DFT results

When the etch step (*Si)(*SiH)SiF2 + HCl(g) → (*Si)SiClF2 + *SiH2 (HCl breaking the Si-Si chain bond; once the site has reacted with 1 HF) on hydrogen-terminated silicon (110) with one Si-H bond per top-layer atom (cell area 1.25 nm²) is calculated with r2SCAN+rVV10, the ΔE$_{ZPE}$, adsorbed reactant to TS is -0.06 eV, the ZPE correction to the transition-state energy relative to the separated reactants is -0.02 eV, the ZPE correction to E$_{ads}$ (before reaction) is 0.04 eV and the ΔE$_{ZPE}$ for forming the product from the separated reactants is 0.08 eV.
We ran r2SCAN+rVV10 on the etch step (*O)2SiF2 + H(g) → (*O)SiHF2 + *O• (H• breaking the Si-O back bond, from the Si side; once the site has reacted with 1 HF) on α-cristobalite SiO$_2$(101) at a surface fluorine density of 4.9 nm⁻² (1.63 nm² supercell) and found that its ZPE(TS) − ZPE(adsorbed state) is 0.11 eV, its zero-point energy correction to the transition-state energy, relative to the separated reactants is 0.13 eV and its zero-point energy correction to the pre-reaction adsorption energy is 0.03 eV.